Calculated properties

| formula | symmetry | case | method | remark | result |
|---|---|---|---|---|---|
| monoclinic HfO2 | P21/c | C on O's site, charge -1, spin 1/2, on the O site with 4 Hf at a mean 2.20 Å, about C1 symmetry, nucleus: O with 4 Hf at 2.12 to 2.29 Å, 2.68 Å from the atom with the most spin | r²SCAN on HSE06 geometries | this charge is never the stable one; in a test radical the isotropic part was over 25% off the all-electron value | a_iso(¹⁷O) -20.4 MHz; b(¹⁷O) in A∥ = a + 2b -5.82 MHz |
| alpha-alumina | R-3c | yttrium at the aluminum position, charge +1, spin 1/2, about C1 symmetry, nucleus: O with 4 Al at 1.87 to 2.01 Å, 2.49 Å from the atom with the most spin | hybrid DFT (HSE06) | - | a_iso(¹⁷O) -11.8 MHz; b(¹⁷O) in A∥ = a + 2b -15.5 MHz; ∫(ρ↑ − ρ↓) dV over the atom's Voronoi cell 0.087 electrons; spin-up minus spin-down s occupation in the atom's PAW sphere 0.002 electrons; site-projected net spin of p character (PAW sphere) 0.078 electrons |
| α-quartz silica | - | niobium at the silicon position, charge 0, spin 1/2, about C2 symmetry, nucleus: O with 2 Si at 1.61 to 1.62 Å, 3.55 Å from the atom with the most spin, mean of 2 alike | r²SCAN on HSE06 geometries | in a test radical the isotropic part was over 25% off the all-electron value | a_iso(¹⁷O) -1.28 MHz; b(¹⁷O) in A∥ = a + 2b -0.38 MHz |
| zinc oxide | - | copper at the zinc position complexed with a vacancy on the zinc sublattice, charge -1, spin 1, about Cs symmetry, nucleus: O with 1 Cu at 1.82 Å and 2 Zn at 1.94 Å, 1.82 Å from the atom with the most spin | hybrid DFT (HSE06) | - | a_iso(¹⁷O) -18.1 MHz; b(¹⁷O) in A∥ = a + 2b -29.0 MHz; ¹⁷O NQCC -5.32 MHz; asymmetry parameter η 0.69; ∫(ρ↑ − ρ↓) dV over the atom's Voronoi cell 0.414 electrons; spin-up minus spin-down s occupation in the atom's PAW sphere 0.008 electrons |